Computed values

monoclinic C₂₀H₁₅NS (#4)
functional: HSE06
computed min. direct gap: 3.41 eV
computed SOC-corrected band gap: 3.35 eV

Li4Zn2GeSi (P-6m2)
functional: HSE06
computed bandgap energy: 0.0 eV

monoclinic Ga7 In3 Zn2 (#10)
functional: r2SCAN
average QTAIM charge of Zn: -0.10 e
average QTAIM charge of In: 0.26 e
average QTAIM charge of Ga: -0.08 e

Ta2RhSe6 (C2/m)
functional: r2SCAN+rVV10
ε2 at 0.5 eV excluding the intraband (Drude) term: 20
ε2 at 0.75 eV excluding the intraband (Drude) term: 6.2
ε2 at 1 eV excluding the intraband (Drude) term: 5.8
ε2 at 1.25 eV excluding the intraband (Drude) term: 5.1
ε2 at 1.5 eV excluding the intraband (Drude) term: 4.3
ε2 at 2 eV excluding the intraband (Drude) term: 5.9

cubic Pd17 Se15 (#221)
functional: r2SCAN
optical absorption per unit volume of a small spherical particle in water between 400 and 700 nm: 17 μm²/μm³
optical absorption per unit volume of a small spherical particle in water between 700 and 1350 nm: 6.9 μm²/μm³

FeIF3 (P21/c)
functional: HSE06
computed min. direct gap: 2.10 eV
computed SOC-corrected band gap: 1.93 eV

monoclinic Ag1 Al1 Ga1 (#12)
functional: r2SCAN
plasma frequency ωp: 6.86 eV
RMS Fermi velocity: 10.8 ×10⁵ m/s
ρ·λ: 12.0 ×10⁻¹⁶ Ω m²
ωp,min: 5.91 eV
largest principal plasma frequency: 7.53 eV
figure of merit ρλ along the optimal transport axis: 10.1 ×10⁻¹⁶ Ω m²

tetragonal Co1 Ga5 Lu1 (#123)
functional: r2SCAN
elastic constant C11: 198 GPa
elastic constant C12: 40.2 GPa
elastic constant C13: 61.0 GPa
elastic constant C33: 191 GPa
elastic constant C44: 58.2 GPa
elastic constant C66: 50.8 GPa

TbNi(SO4)(OH)3 (Pnma)
functional: r2SCAN+U
formation energy per atom: -1.9 eV/atom

TiTa2Fe8Al (P3m1)
functional: r2SCAN + SOC
anisotropy constant K: -0.85 MJ/m³
MAE: -0.10 meV per magnetic atom
spin contribution to the magnetization: 1.12 T

filled skutterudite LaRu₄P₁₂
functional: r2SCAN
real part of the dielectric function at 633 nm: 23
Im(ε) at 633 nm: 5.4

orthorhombic Co1 Fe14 V1 (#65)
functional: r2SCAN
V/N: 12 Å^3/atom

monoclinic Br5 Rb2 Tl3 (#12)
functional: r2SCAN+rVV10
minimum thallium–bromine bond distance d_min: 3.18 angstrom
minimum rubidium–bromine bond distance d_min: 3.47 angstrom

monoclinic Ca2 Cr1 O6 Ti1 (#14)
functional: r2SCAN+U
mean Cr spin magnetic moment including the spin polarization it induces: 2 Bohr magnetons

rhombohedral Br6 In1 Sb1 Tl2 (#146)
functional: r2SCAN+rVV10
hole effective mass in the ab plane: 0.71 m_0
effective mass of holes in the c direction: 0.89 m_0

tetragonal La1 Nb2 Ru2 (#139)
functional: r2SCAN
Ru 4d electron count per atom (filled states): 7.3
ruthenium 4d band centre (filled states only, Fermi level at zero): -2.58 eV